Calculated properties

RPBE//r2SCAN+rVV10 run on RuAl(110) with 4.0 Cl per square nanometre adsorbed on its terrace, etch step *RuCl3 + *Cl → RuCl4(g) (the Ru is an adatom, and takes Cl from the terrace), 1.00 nm² cell (remark: not checked against measurements; its electronic state is in doubt; r2SCAN+rVV10's magnetism here may be an artefact) finished: activation energy Ea = 0.05 eV, Ea,rev (from the adsorbed products) = 0.48 eV
r2SCAN+rVV10//rev-vdW-DF2 run on SiH3N(CH3)2(ads) → N(CH3)2(ads) + SiH3(ads) on Si-terminated TiSi2(111) (C54 phase) precovered with 4.4×10¹⁴ CH3CH(CH3)O per cm², 1.36 nm² cell (remark: the same calculation in rev-vdW-DF2 missed its lab check on clean surfaces' barriers; the layer has a lower arrangement that the search missed; the surface itself rearranges; counts from the reactant's rearranged layer; the top may be too high, as its layer is in a higher form than the reactant's; the search may have missed a lower arrangement of the layer) finished: apparent activation barrier, referenced to the gas-phase reactant = 2.64 eV
DD-r2SCAN run on theta-aluminum oxide, oxygen-site fluorine adjacent to oxygen-site fluorine (FO–FO), in its lowest form at each charge (remark: the pair may not be bound; not checked against measurements) finished: transition level ε(+2/0) measured from the VBM = 6.64 eV, d(ET − EV)/dp, +2/0 level = 8 meV/GPa, pressure derivative of the (+2/0) level depth below the conduction-band minimum = 37 meV/GPa
harmonic transition-state theory on RPBE//rev-vdW-DF2 run on reaction Cu(Me-amd)* → Cu(CH3NC(CH3)NCH2)* + H* on Al-terminated θ-CuAl2(001) precovered with 16.4 H per nm², 1.46 nm² cell, Me-amd: N,N'-dimethylacetamidinate (remark: the surface itself rearranges; the layer rearranges into a higher form than its reference, and a lower one may exist; an adsorbed state may be short-lived; it may split as it lands; the barrier may be too high, as the path starts above the reactants' lowest state; the search may have missed a lower arrangement of the layer; may include a further rebuilding of the surface; may be too fast, as any rise to the separated fragments isn't counted) finished: log10 k_fwd (s⁻¹) at 200 °C = -7.9, log10 k_fwd (s⁻¹) at 300 °C = -4.4, log10 k_fwd (s⁻¹) at 400 °C = -1.9
RPBE on r2SCAN geometries run on Al (aluminum) [No. 225], Fe impurity (remark: the same calculation in r2SCAN missed its lab check on differences between solutes) finished: activation energy for vacancy-mediated diffusion at equilibrium, referenced to the most stable site = 1.73 eV
optB88-vdW//rev-vdW-DF2 run on splitting of adsorbed CH3CH(CH2)CH3 into adsorbed CH3C(CH2)CH3 and one hydrogen adatom on Al-terminated Al3Ta(110) with aluminum predeposited at an areal density of 17.2 atoms/nm², 1.4 nm² cell (remark: not checked against measurements; the surface itself rearranges) finished: ΔE of reaction with adsorbates at infinite separation = 0.43 eV
r2SCAN run on InGaZnO4 (IGZO) [No. 10], indium-site hafnium adjacent to a native oxygen interstitial (Hf_In–O_i), with its cations ordered, on the In site with 6 O neighbours at a mean 2.19 Å, net spin 1 μB at charge 0 and 0 μB at charge -1 (remark: one charge is never the lowest (negative U); such energies were too low in their lab check) finished: vertical optical transition energy for electron ionization at q = -1 = 1.46 eV, vertical emission energy for recombination of a valence band hole with the defect in charge state -1 = 0.33 eV
HSE06 run on h-boron nitride, boron-site carbon adjacent to boron-site silicon (CB–SiB), at the measured lattice, charge +1, spin 1/2, about C1 symmetry, nucleus: N with 1 C at 1.34 Å, 1 B at 1.48 Å and 1 Si at 1.74 Å, 1.74 Å from the atom with the most spin finished: nitrogen-14 hyperfine interaction tensor eigenvalue closest to zero = 22.4 MHz, nitrogen-14 hyperfine interaction tensor eigenvalue with the middle absolute value = 22.9 MHz, principal ¹⁴N hyperfine coupling constant of largest magnitude = 29.7 MHz, core spin-polarisation contribution to the ¹⁴N Fermi contact term = -1.28 MHz
optB88-vdW//rev-vdW-DF2 run on reaction Ru(C2H5)Cp(CO)2* + O* → Ru(cyclo[CCHCHCHCH])(C2H5)(CO)2* + OH* on Ru(0001) precovered with 7.5 O per nm², 1.59 nm² cell (remark: the same calculation in rev-vdW-DF2 missed its lab check on clean surfaces' barriers; an adsorbed state may be short-lived) finished: activation barrier with respect to the separately adsorbed reactants = 0.91 eV
ωB97M-V/C-PCM//B3LYP-D4 run on the aqueous oxidation of the Al-N bond of Al(OH)2(H2O)-NH2 (a cluster model of AlN) by Br2, 3 further explicit waters, etchant at 1 mol/L, multistep oxidation (remark: this method missed its lab check; the change with temperature is unreliable; the metal has fewer neighbors than in many solids, so may react far more easily than its film; the metal may hold too few waters; ωB97M-V's barriers on metals are below measured ones) finished: log10(k_Eyring/s⁻¹) per bond at 80 °C with 1 mol/L etchant = -2.4
r2SCAN on HSE06 geometries run on zinc-blende InP [F-43m], Se on P's site next to a vacancy of P, charge +1, spin 1/2, about C1 symmetry, nucleus: P with 4 In at 2.55 to 2.56 Å, 2.56 Å from the atom with the most spin (remark: this charge is never the stable one) finished: integrated spin magnetization in the atom's Voronoi volume = 0.055 electrons
r2SCAN run on Ta2Si [I4/mcm], free-standing 0.49 nm diameter [001] nanowire, 6 atoms per repeat, as Ta4Si2, 300 K, current along the wire (remark: not checked against measurements; magnetic here, unlike the bulk, perhaps spuriously; another spin state competes; gapped, so only thermal carriers conduct and the value is very unsure) finished: ballistic Landauer conductance = 0.242 G₀, specific ballistic conductance Gb/A = 0.0984 ×10¹⁵ S/m², per-area ballistic conductance ratio (G/A)/(G/A)_bulk = 0.190, CRTA conductivity divided by the bulk value at identical τ = 0.0871
rev-vdW-DF2 run on the reaction SiH3CH3* → CH3* + SiH3* on Si-terminated Mo3Si(110) precovered with 8.9 Cl per nm², 1.35 nm² cell (remark: this method missed its lab check on clean surfaces' barriers; the layer rearranges into a higher form than its reference, and a lower one may exist; it binds differently on the clean surface) finished: transition-state energy relative to that on the clean surface, both referenced to the gas phase = 3.17 eV
r2SCAN-D4/SMD//B3LYP-D4 run on reaction of H3PO4 with Si(OH)2F–OSi(OH)3 (model compound for SiO2) that cleaves the Si–O linkage in aqueous solution, 2 further explicit waters, etchant at 1 mol/L, associative path (remark: this method missed its lab check; the change with temperature is unreliable) finished: log10(k_Eyring/s⁻¹) per bond at 80 °C with 1 mol/L etchant = 5.3, log10(k_Eyring/s⁻¹) per bond at 160 °C with 1 mol/L etchant = 4.7
HSE06 run on Ga3AlP4 [No. 215], gallium-site titanium (TiGa), an ordered alloy (remark: less sure for a partly filled d or f shell; this method missed its lab check) finished: transition level ε(+1/0) measured from the VBM = 0.65 eV, transition level ε(+1/0) measured down from the CBM = 1.63 eV, transition level ε(0/-1) measured from the VBM = 1.72 eV, transition level ε(0/-1) measured down from the CBM = 0.56 eV
r2SCAN run on gallium zinc oxide (amorphous, 5 Ga per 1 Zn), O atom (bonded to 3 Ga; 3.81 Å from the defect) at an O vacancy holding one H (charge -1; as H on metal; the missing O was bonded to 3 Ga; nearest metals Ga at 1.6 Å, Ga at 2.1 Å, Ga at 2.2 Å, Zn at 3.2 Å and Ga at 3.6 Å) (remark: such values missed their lab check; a learned potential made the glass; metals trap two of the electrons) finished: ¹⁷O quadrupolar coupling constant C_Q = 5.85 MHz, quadrupolar asymmetry = 0.41